HSE06-D3(BJ)//r²SCAN+rVV10 predicts that the etch step (*Ge)SiHCl2 + HCl(g) → *GeH + SiHCl3(g) (HCl breaking the last Si-Ge back bond) on (111)-oriented germanium in which every top surface atom carries one H atom (1.25 nm² supercell) (remark: its k-points omit Γ, so the gap may be too wide) has a computed band gap of the thin slab before the reaction step, including surface states of 1.82 eV, a vacuum-aligned HOMO level of the starting slab of -5.11 eV, an E_LUMO (slab, before reaction, vs. vacuum) of -3.29 eV, a computed electronic band gap of the thin slab in the transition structure, with surface states included of 1.81 eV, a computed E_LUMO − E_HOMO of the reacted thin slab (surface states counted, any gas product removed) of 1.82 eV and an E_HOMO of the reacted slab (E_vac = 0, any gas product removed) of -4.87 eV. r²SCAN predicts that a Zn atom (with a share of the trapped electrons; neighbours O at 1.94, 2.03 and 2.03 Å; nearest metal Zn at 2.47 Å; 1.72 Å from the defect) at an O vacancy (charge 0; the missing O was bonded to 5 Zn; nearest metals Zn at 1.7 Å, Zn at 1.8 Å, Zn at 2.0 Å, Zn at 2.1 Å and Zn at 2.5 Å) in a-InZnO (In:Zn = 1:2) (remark: not checked against measurements; a learned potential made the glass; it may ionize in a larger cell; with the core hole its sign may differ) has an initial-state ΔBE(Zn 1s) vs. the Zn mean in the defect-free film of 0.66 eV and a Zn 1s binding energy shift in the initial-state approximation, relative to the same atom without the defect of 0.38 eV. HSE gives the Zn–vacancy complex (Zn_Ga–Vac_O) in indium gallium zinc oxide [P2/m] (Ga and Zn ordered in rows, charge 0, spin 1/2, on the O site with 2 Ga and 2 Zn at a mean 1.99 Å, about Cs symmetry, nucleus: In with 6 O at 2.16 to 2.21 Å, 4.86 Å from the atom with the most spin, mean of 2 alike) (remark: this charge is never the stable one; the isotropic part lacks core polarization) a smallest-magnitude principal component of the indium-115 hyperfine interaction of 53.9 MHz, an intermediate-magnitude principal value of the ¹¹⁵In hyperfine tensor of 54.2 MHz and an A(¹¹⁵In) principal value (largest in magnitude) of 56.6 MHz. LDA gives tetragonal (P42/nmc) ZrO2 with Sc on 12.5% of the cation sites and compensating vacancies on 3.12% of the O sites (clamped to the polar phase's (001) plane at -2% biaxial strain, in its own lowest orientation, one quasi-random Zr28Sc4O62 cell) (remark: the same calculation in r2SCAN+rVV10 missed its lab check) an average low-frequency dielectric constant at constant strain of 32.2, a static ε33^S/ε0 (axis 3 along both the film normal and the fourfold axis) of 22.6, a smallest principal component of the clamped static dielectric tensor of 22.6, an intermediate principal component of the static permittivity tensor (clamped) of 35.0 and a maximum principal static dielectric constant, strain-clamped of 38.9. HISS + one-dimensional multiphonon theory with HSE06 coupling predicts that the P–vacancy complex (P_Si–Vac_N) in β-trisilicon tetranitride (N site with Si coordination number 3 and average bond distance 1.74 Å, supercell moment 1 μB for charge -1, 0 μB for charge -2) (remark: one charge is never the lowest (negative U); the carrier changes its orbital on the way; such values missed their lab check badly, and real capture can be far faster) has a direct multiphonon electron capture cross-section at room temperature, charge state -1 of 7.8e-17 cm². r²SCAN+rVV10 gives the etch step (*O)4Si + HCl(g) → (*O)3SiCl + *OH (HCl breaking the Si-O back bond) on bare (0001) surface of α-quartz SiO2, capped by siloxane (Si–O–Si) bridges (1.44 nm² supercell) an out-of-plane dipole change per cell with the reaction products still adsorbed (relative to the surface before reaction, positive outwards) of -0.03 e Å. G0W0@ωB97X-D3(BJ)//ωB97X-D3(BJ) gives gaseous Sn(OH)(dmamp) (name: (1-dimethylamino-2-methyl-2-propoxo)(hydroxo)tin) an IE of occupied level 1, numbered from the top with degenerate levels merged of 8.4 eV. r²SCAN predicts that an O atom (bonded to 2 Ga and 1 Zn; 2.66 Å from the defect) at interstitial H (charge -1; as H on metal; nearest metals Zn at 1.6 Å, Ga at 1.7 Å, Ga at 3.1 Å, Zn at 3.2 Å and Zn at 3.4 Å) in amorphous Ga-Zn oxide (Ga:Zn = 1:5) (remark: not checked against measurements; a learned potential made the glass; usually not the lowest form at this charge; without the cell's charged background, about 0.2 eV higher per unit of positive charge; with the core hole its sign may differ) has an initial-state ΔBE(O 1s) vs. the O mean in the defect-free film of 0.03 eV and an O 1s binding energy shift in the initial-state approximation, relative to the same atom without the defect of -0.27 eV. r²SCAN with HSE06 band edges gives an interstitial N atom (N_i) in ordered In0.25Al0.75P [P-43m] (chemically ordered alloy, elemental reservoirs (Δμi = 0 for all species)) (remark: a lower state may be missing; not checked against measurements) a defect formation energy E^f for a mid-gap Fermi level of 1.75 eV and a defect charge state q (EF at midgap) of 0.00 e. optB88-vdW//rev-vdW-DF2 gives the reaction HMe-amd* → Me-amd* + H* on Al/Cu-terminated θ-CuAl2(101) (HMe-amd: N,N'-dimethylacetamidine, Me-amd: N,N'-dimethylacetamidinate) (remark: not checked against measurements) a ΔE_rxn (species adsorbed separately) of -0.51 eV. ωB97X-D3(BJ) gives the reactant complex (RC) of the protolysis MoF5(g) + HCOOH(g) → Mo(HCOO)F4(g) + HF(g) (multiplicity = 2) an entropy change from the isolated reactants at 298 K and 1 bar of -179.2 J/(mol K), a Hirshfeld fragment charge (first reactant) of -0.16 e and a net spin population on the first reactant fragment of 0.98. HSE06 on r²SCAN geometries gives an O atom (bonded to 1 In and 2 Ga; 3.83 Å from the defect) at an O vacancy (charge +2; the missing O was bonded to 2 In and 1 Ga; nearest metals Ga at 2.2 Å, In at 2.5 Å, Ga at 2.5 Å, In at 2.9 Å and In at 3.5 Å) in a-InGaO (In:Ga = 1:2) (remark: such values missed their lab check; a learned potential made the glass) an oxygen-17 quadrupolar coupling C_Q of 3.41 MHz.